TiTaSiGe (Pmm2, No. 25), -1% uniaxial deformation along [010] | PET-OMat-S (machine-learned potential) | energy relative to the unstrained structure: 0.369 meV per atom | uniaxial stress (tension positive): -0.746 GPa
Sr2LuMn3O7 (Pmmm, No. 47) | PBE+U | net magnetic moment μ: 1.0 μB/atom
Bi3As5 (R3m), at 3 GPa | PW91 (remark: doubtful) | mean density of states in a window of roughly ±0.2 eV centred on EF: 0.078 states/eV per atom
CuS (P4_2/mmc, No. 131), -1.5% uniaxial deformation along [110] | PBE+D4 | mean density of states in a window of roughly ±0.2 eV centred on EF: 0.385 states/eV per atom | average electron speed at the Fermi level: 6.271 10⁵ m/s | energy relative to the unstrained structure: -0.041 meV per atom | uniaxial stress (tension positive): 0.053 GPa
Fe2PtNi5 (P4/mmm, No. 123) | GGA-PBEsol | crystal density: 11.00 g cm⁻³ | mean NN distance: 2.483 Å | unit cell dimension a: 5.061 Å | unit-cell edge length c: 3.536 Å | ⟨d⟩ from the Fe site to its 12 NNs: 2.521 Å
ZrCoAs (F-43m) | GGA-PBEsol | C44: 82.93 GPa | VRH Poisson's ratio: 0.275 | vL (polycrystal): 6.068 km/s | polycrystalline transverse sound velocity: 3.381 km/s | Debye temperature ΘD from the average sound velocity: 444.8 K
HgSiSb2 (R3m, No. 160), at 3 GPa | GGA-PBE | mean atomic volume: 30 Å3/atom
PbSc2B2S7 (R32, No. 155) | GGA-PBE | me*: 2.49 m₀